Computed values

crystal  space group  theory  result
Cs2ScU3O12  No. 166  r2SCAN  ε2^inter(3 eV) 1.1; ε2^inter(5 eV) 2.4
Hf3CrAl3Ge2  No. 189  r2SCAN  log-log slope of magnetic moment versus volume 2.00; bulk modulus under hydrostatic loading 130 GPa
RbHg2InS4  No. 23  r2SCAN+rVV10  per-atom electron population of the occupied In(5p) states 1.6; per-atom electron population of the occupied S(3p) states 4.9; normalized first moment of the occupied S 3p projected density of states about the VBM -1.46 eV
ScPt6Sb  P4/mmm  r2SCAN  ε1 at 633 nm 16; imaginary relative permittivity (2nk) at 633 nm 30
CdAl2Cl8  Pc  r2SCAN+rVV10  per-atom electron population of the occupied Cd(4d) states 10; normalized first moment of the occupied Cd 4d projected density of states about the VBM -6.85 eV; per-atom electron population of the occupied Al(3p) states 1.5; per-atom electron population of the occupied Cl(3p) states 5.5; normalized first moment of the occupied Cl 3p projected density of states about the VBM -1.60 eV
Pb(OH)I  No. 62  r2SCAN shifted to the HSE06 gap+SOC  index of refraction for a-polarized light (589 nm) 2.48; refractive index for 589 nm light polarised parallel to the b-axis 2.54; nc(589 nm) 2.65
TlNdS2  No. 166  r2SCAN+rVV10  energy offset between the first and second valence bands 1.07 eV
Ti8MoGa2  No. 71  r2SCAN  largest magnetic moment from the spin density integrated over an atomic sphere 0.97 Bohr magnetons